DFT results

Within DFT-r2SCAN, Sm$_4$O$_4$Se$_3$ (space group No. 38) (remark: signs depend on the cell's orientation) is found to have a piezoelectric constant e$_{15}$ of 1.35 C m⁻², a piezoelectric constant e$_{24}$ of -0.04 C m⁻², a piezoelectric constant e$_{31}$ of 0.16 C m⁻², a piezoelectric constant e$_{32}$ of -0.08 C m⁻² and a piezoelectric constant e$_{33}$ of 0.03 C m⁻².

Within r2SCAN+rVV10 and r2SCAN, Cs$_3$SbO$_3$ (space group No. 198) (remark: signs depend on the cell's orientation) is found to have a piezoelectric constant e$_{14}$ of 0.05 C m⁻².

Within DFT-r2SCAN, wurtzite lithium bromide (remark: signs depend on the cell's orientation) is found to have a piezoelectric constant e$_{15}$ of -0.11 C m⁻², a piezoelectric constant e$_{31}$ of -0.14 C m⁻² and a piezoelectric constant e$_{33}$ of 0.29 C m⁻².

GeO$_2$N (space group No. 6) was studied in r2SCAN+rVV10 and r2SCAN (remark: signs depend on the cell's orientation), where its piezoelectric constant e$_{11}$ equals -0.40 C m⁻², its piezoelectric constant e$_{12}$ equals 0.10 C m⁻², its piezoelectric constant e$_{13}$ equals 0.05 C m⁻², its piezoelectric constant e$_{15}$ equals 0.02 C m⁻², its piezoelectric constant e$_{24}$ equals 0.00 C m⁻² and its piezoelectric constant e$_{26}$ equals 0.08 C m⁻².

Within r2SCAN+U and HSE06, Sr$_2$V$_3$O$_9$ (space group No. 9) (remark: signs depend on the cell's orientation) is found to have a piezoelectric constant e$_{11}$ of -0.11 C m⁻², a piezoelectric constant e$_{12}$ of -0.08 C m⁻², a piezoelectric constant e$_{13}$ of -0.26 C m⁻², a piezoelectric constant e$_{15}$ of -0.24 C m⁻², a piezoelectric constant e$_{24}$ of -0.01 C m⁻² and a piezoelectric constant e$_{26}$ of 0.02 C m⁻².

Within DFT-r2SCAN, monoclinic bismuth titanate (remark: signs depend on the cell's orientation) is found to have a piezoelectric constant e$_{31}$ of -2.38 C m⁻², a piezoelectric constant e$_{32}$ of -3.71 C m⁻², a piezoelectric constant e$_{33}$ of -5.17 C m⁻² and a piezoelectric constant e$_{35}$ of 0.14 C m⁻².

Within DFT-r2SCAN, KBPO4F (space group Cc) (remark: signs depend on the cell's orientation) is found to have a piezoelectric constant e$_{31}$ of -0.10 C m⁻², a piezoelectric constant e$_{32}$ of -0.02 C m⁻², a piezoelectric constant e$_{33}$ of -0.16 C m⁻² and a piezoelectric constant e$_{35}$ of -0.04 C m⁻².

Within r2SCAN+rVV10 and r2SCAN, In2Te3 (space group I41md) (remark: signs depend on the cell's orientation) is found to have a piezoelectric constant e$_{15}$ of -0.10 C m⁻², a piezoelectric constant e$_{31}$ of -0.11 C m⁻² and a piezoelectric constant e$_{33}$ of 0.07 C m⁻².

Within r2SCAN+rVV10 and r2SCAN, InGaTe$_3$ (space group No. 9) (remark: signs depend on the cell's orientation) is found to have a piezoelectric constant e$_{31}$ of -0.09 C m⁻², a piezoelectric constant e$_{32}$ of -0.08 C m⁻², a piezoelectric constant e$_{33}$ of 0.02 C m⁻² and a piezoelectric constant e$_{35}$ of 0.02 C m⁻².

Within DFT-r2SCAN, ScTaCo$_2$Sb$_2$ (space group No. 31) (remark: signs depend on the cell's orientation) is found to have a piezoelectric constant e$_{15}$ of 0.54 C m⁻², a piezoelectric constant e$_{24}$ of -0.36 C m⁻², a piezoelectric constant e$_{31}$ of 0.56 C m⁻², a piezoelectric constant e$_{32}$ of -0.36 C m⁻² and a piezoelectric constant e$_{33}$ of 0.10 C m⁻².

Within DFT-r2SCAN, α-gallium phosphate (space group No. 152) (remark: signs depend on the cell's orientation) is found to have a piezoelectric constant e$_{11}$ of 0.22 C m⁻² and a piezoelectric constant e$_{14}$ of 0.11 C m⁻².

Within r2SCAN and HSE06, Nd$_3$MnGaS$_7$ (space group No. 173) (remark: signs depend on the cell's orientation) is found to have a piezoelectric constant e$_{14}$ of -0.04 C m⁻², a piezoelectric constant e$_{15}$ of 0.08 C m⁻², a piezoelectric constant e$_{31}$ of 0.12 C m⁻² and a piezoelectric constant e$_{33}$ of -1.61 C m⁻².

calcium sulfoaluminate (space group No. 82) was studied in DFT-r2SCAN (remark: signs depend on the cell's orientation), where its piezoelectric constant e$_{14}$ equals 0.31 C m⁻², its piezoelectric constant e$_{15}$ equals -0.01 C m⁻², its piezoelectric constant e$_{31}$ equals -0.06 C m⁻² and its piezoelectric constant e$_{36}$ equals 0.38 C m⁻².

Within r2SCAN+U and HSE06, Bi2MnGaO6 (space group P1) (remark: signs depend on the cell's orientation) is found to have a piezoelectric constant e$_{31}$ of -0.70 C m⁻², a piezoelectric constant e$_{32}$ of -0.04 C m⁻², a piezoelectric constant e$_{33}$ of -3.25 C m⁻², a piezoelectric constant e$_{34}$ of -0.42 C m⁻², a piezoelectric constant e$_{35}$ of 0.20 C m⁻² and a piezoelectric constant e$_{36}$ of 0.10 C m⁻².

Within r2SCAN+U+rVV10 and HSE06, C$_3$H$_3$LiMnO$_6$ (space group No. 198) (remark: signs depend on the cell's orientation) is found to have a piezoelectric constant e$_{14}$ of 0.13 C m⁻².

Within DFT-r2SCAN, stillwellite-type PrGeBO$_5$ (space group No. 144) (remark: signs depend on the cell's orientation) is found to have a piezoelectric constant e$_{11}$ of 0.27 C m⁻², a piezoelectric constant e$_{14}$ of 0.12 C m⁻², a piezoelectric constant e$_{15}$ of -0.02 C m⁻², a piezoelectric constant e$_{22}$ of 0.03 C m⁻², a piezoelectric constant e$_{31}$ of 0.14 C m⁻² and a piezoelectric constant e$_{33}$ of -0.05 C m⁻².

Within DFT-r2SCAN, Zr3Pd4Bi4 (space group I-42m) (remark: signs depend on the cell's orientation) is found to have a piezoelectric constant e$_{14}$ of -0.01 C m⁻² and a piezoelectric constant e$_{36}$ of -0.02 C m⁻².

TiSnO$_4$ (space group No. 109) was studied in DFT-r2SCAN (remark: signs depend on the cell's orientation), where its piezoelectric constant e$_{15}$ equals 0.50 C m⁻², its piezoelectric constant e$_{31}$ equals 0.27 C m⁻² and its piezoelectric constant e$_{33}$ equals 0.15 C m⁻².

ZnAl$_2$Se$_3$S (space group No. 1) was studied in DFT-r2SCAN (remark: signs depend on the cell's orientation), where its piezoelectric constant e$_{21}$ equals 0.01 C m⁻², its piezoelectric constant e$_{22}$ equals 0.01 C m⁻², its piezoelectric constant e$_{23}$ equals 0.02 C m⁻², its piezoelectric constant e$_{24}$ equals -0.01 C m⁻², its piezoelectric constant e$_{25}$ equals -0.10 C m⁻² and its piezoelectric constant e$_{26}$ equals 0.00 C m⁻².

Within DFT-r2SCAN, Ba2TiSi2O8 (space group P4bm) (remark: signs depend on the cell's orientation) is found to have a piezoelectric constant e$_{15}$ of 1.12 C m⁻², a piezoelectric constant e$_{31}$ of 0.09 C m⁻² and a piezoelectric constant e$_{33}$ of 0.65 C m⁻².

Within DFT-r2SCAN, Li$_4$(BH$_4$)(NH$_2$)$_3$ (space group No. 199) (remark: signs depend on the cell's orientation) is found to have a piezoelectric constant e$_{14}$ of -0.04 C m⁻².

Within r2SCAN+rVV10 and r2SCAN, Ga2AlAsSe3 (space group Cm) (remark: signs depend on the cell's orientation) is found to have a piezoelectric constant e$_{31}$ of 0.06 C m⁻², a piezoelectric constant e$_{32}$ of 0.10 C m⁻², a piezoelectric constant e$_{33}$ of 0.01 C m⁻² and a piezoelectric constant e$_{35}$ of -0.01 C m⁻².

In3AlSb4 (space group P-43m) was studied in r2SCAN+rVV10 and r2SCAN (remark: signs depend on the cell's orientation), where its piezoelectric constant e$_{14}$ equals -0.10 C m⁻².

SnBSe3 (space group P1) was studied in r2SCAN+rVV10 and r2SCAN (remark: signs depend on the cell's orientation), where its piezoelectric constant e$_{31}$ equals 0.54 C m⁻², its piezoelectric constant e$_{32}$ equals -0.09 C m⁻², its piezoelectric constant e$_{33}$ equals 0.20 C m⁻², its piezoelectric constant e$_{34}$ equals 0.01 C m⁻², its piezoelectric constant e$_{35}$ equals 0.58 C m⁻² and its piezoelectric constant e$_{36}$ equals -0.18 C m⁻².

Ag2InAsS4 (space group P1) was studied in DFT-r2SCAN (remark: signs depend on the cell's orientation), where its piezoelectric constant e$_{21}$ equals 0.46 C m⁻², its piezoelectric constant e$_{22}$ equals 0.70 C m⁻², its piezoelectric constant e$_{23}$ equals 0.46 C m⁻², its piezoelectric constant e$_{24}$ equals -0.34 C m⁻², its piezoelectric constant e$_{25}$ equals 0.15 C m⁻² and its piezoelectric constant e$_{26}$ equals 0.01 C m⁻².

CaYO$_2$(O$_2$) (space group No. 8) was studied in r2SCAN and HSE06 (remark: signs depend on the cell's orientation), where its piezoelectric constant e$_{11}$ equals -0.01 C m⁻², its piezoelectric constant e$_{12}$ equals -0.02 C m⁻², its piezoelectric constant e$_{13}$ equals 0.13 C m⁻², its piezoelectric constant e$_{15}$ equals 0.21 C m⁻², its piezoelectric constant e$_{24}$ equals 0.10 C m⁻² and its piezoelectric constant e$_{26}$ equals 0.03 C m⁻².

sodium yttrium pyrophosphate (space group No. 4) was studied in DFT-r2SCAN (remark: signs depend on the cell's orientation), where its piezoelectric constant e$_{14}$ equals 0.17 C m⁻², its piezoelectric constant e$_{16}$ equals -0.08 C m⁻², its piezoelectric constant e$_{21}$ equals -0.26 C m⁻², its piezoelectric constant e$_{22}$ equals -0.39 C m⁻², its piezoelectric constant e$_{23}$ equals 0.39 C m⁻² and its piezoelectric constant e$_{25}$ equals 0.08 C m⁻².

Zn$_2$TeS (space group No. 8) was studied in DFT-r2SCAN (remark: signs depend on the cell's orientation), where its piezoelectric constant e$_{11}$ equals 0.01 C m⁻², its piezoelectric constant e$_{12}$ equals 0.03 C m⁻², its piezoelectric constant e$_{13}$ equals 0.04 C m⁻², its piezoelectric constant e$_{15}$ equals 0.00 C m⁻², its piezoelectric constant e$_{24}$ equals 0.04 C m⁻² and its piezoelectric constant e$_{26}$ equals 0.02 C m⁻².

Er$_3$CuGeS$_7$ (space group No. 173) was studied in DFT-r2SCAN (remark: signs depend on the cell's orientation), where its piezoelectric constant e$_{14}$ equals 0.09 C m⁻², its piezoelectric constant e$_{15}$ equals 0.29 C m⁻², its piezoelectric constant e$_{31}$ equals 0.25 C m⁻² and its piezoelectric constant e$_{33}$ equals -1.57 C m⁻².

Within DFT-r2SCAN, Ag$_2$In$_2$GeS$_6$ (space group No. 9) (remark: signs depend on the cell's orientation) is found to have a piezoelectric constant e$_{11}$ of 0.06 C m⁻², a piezoelectric constant e$_{12}$ of -0.08 C m⁻², a piezoelectric constant e$_{13}$ of -0.10 C m⁻², a piezoelectric constant e$_{15}$ of 0.01 C m⁻², a piezoelectric constant e$_{24}$ of 0.13 C m⁻² and a piezoelectric constant e$_{26}$ of -0.13 C m⁻².

Within r2SCAN+rVV10 and r2SCAN, C$_5$H$_4$MgN$_2$O$_5$ (space group No. 4) (remark: signs depend on the cell's orientation) is found to have a piezoelectric constant e$_{14}$ of 0.06 C m⁻², a piezoelectric constant e$_{16}$ of -0.10 C m⁻², a piezoelectric constant e$_{21}$ of -0.04 C m⁻², a piezoelectric constant e$_{22}$ of -0.10 C m⁻², a piezoelectric constant e$_{23}$ of 0.03 C m⁻² and a piezoelectric constant e$_{25}$ of -0.02 C m⁻².

Within DFT-r2SCAN, CaAg2SiS4 (space group I222) (remark: signs depend on the cell's orientation) is found to have a piezoelectric constant e$_{14}$ of 0.61 C m⁻², a piezoelectric constant e$_{25}$ of 0.31 C m⁻² and a piezoelectric constant e$_{36}$ of 0.63 C m⁻².